Calculations on Zr3SnC (No. 63) with DFT-r2SCAN yield a mean ε2 over 800–2500 nm (interband only, no Drude term) of 22.

Calculations on LaMg2Pd4Al (R-3m) with DFT-r2SCAN yield a mean ε2 over 800–2500 nm (interband only, no Drude term) of 50.

With DFT-r2SCAN, we obtain for ScAuZnIn (No. 216) a mean ε2 over 800–2500 nm (interband only, no Drude term) of 23.

Calculations on BaAu2InS4 (No. 23) with r²SCAN+rVV10 yield a mean ε2 over 800–2500 nm (interband only, no Drude term) of 5.6.

Calculations on La2ZnP4 (No. 115) with DFT-r2SCAN yield a mean ε2 over 800–2500 nm (interband only, no Drude term) of 10.

With DFT-r2SCAN, we obtain for CaZnAl3 (I4mm) a mean ε2 over 800–2500 nm (interband only, no Drude term) of 25.

With DFT-r2SCAN, we obtain for ZrPd7Al2 (I4/mmm) a mean ε2 over 800–2500 nm (interband only, no Drude term) of 26.

With DFT-r2SCAN, we obtain for TiPd8Zn2 (C2/m) a mean ε2 over 800–2500 nm (interband only, no Drude term) of 51.

With DFT-r2SCAN, we obtain for FeCo2Zn (No. 123) a mean ε2 over 800–2500 nm (interband only, no Drude term) of 32.

With DFT-r2SCAN, we obtain for Pt5Au3 (No. 65) a mean ε2 over 800–2500 nm (interband only, no Drude term) of 48.

Calculations on ScNb3Sn2C2 (No. 156) with DFT-r2SCAN yield a mean ε2 over 800–2500 nm (interband only, no Drude term) of 36.

Calculations on Rh2CuSn (P4/mmm) with DFT-r2SCAN yield a mean ε2 over 800–2500 nm (interband only, no Drude term) of 29.

Calculations on VCo2Rh (No. 123) with DFT-r2SCAN yield a mean ε2 over 800–2500 nm (interband only, no Drude term) of 47.

Calculations on Y4PdPt5 (No. 12) with DFT-r2SCAN yield a mean ε2 over 800–2500 nm (interband only, no Drude term) of 37.

With DFT-r2SCAN, we obtain for Y2ScAgC (No. 123) a mean ε2 over 800–2500 nm (interband only, no Drude term) of 16.

Calculations on La6Ge2AsSe3 (No. 12) with r²SCAN+rVV10 yield a mean ε2 over 800–2500 nm (interband only, no Drude term) of 6.0.